compound	symmetry	functional	result
PtRu5Y6	No. 71	DFT (r2SCAN)	resistivity times mean free path along worst axis 13.4 ×10⁻¹⁶ Ω m²
LuNaRb2Cl6	No. 225	r²SCAN+rVV10	volume 28.4 Å³/atom
ZnRhMg	No. 74	DFT (r2SCAN)	reflectance (450 nm) 45 %; reflectance (550 nm) 50 %; reflectance (633 nm) 57 %; reflectance (650 nm) 58 %
C7H2NBr2Cl	No. 11	r²SCAN+rVV10	mean electron mass 3.60 m_e